| crystal | space group | case | theory | remark | result |
|---|---|---|---|---|---|
| Ti2Mn2VFeAl2 | P-4m2 | - | optB86b-vdW | doubtful: it includes the strain energy of another functional's geometry | formation energy per atom -0.21 eV/atom |
| In<sub>4</sub>Al<sub>2</sub>P<sub>5</sub>As | P3m1, trigonal | - | SevenNet-0+D3(BJ) (machine-learned potential) | - | C<sub>44</sub> 22.98 GPa; Hill-averaged Poisson ratio 0.331; theoretical Vickers hardness (H<sub>v</sub>, empirical model) 4.004 GPa; longitudinal wave velocity of the polycrystalline aggregate 4.958 km s⁻¹; transverse elastic wave velocity in the polycrystal 2.491 km s⁻¹; Debye characteristic temperature from elastic data 288.1 K |
| RbAuF<sub>4</sub> | P4/mmm, tetragonal | with the lattice vectors of CsAuF<sub>4</sub> | DFT-LDA | - | electronic density of states near the Fermi level (within about 0.2 eV) 0.158 states/eV per atom |
| Sc<sub>4</sub>BiSe<sub>3</sub> | Pmmm, orthorhombic | - | LAK | - | electronic density of states near the Fermi level (within about 0.2 eV) 0.557 states/eV per atom |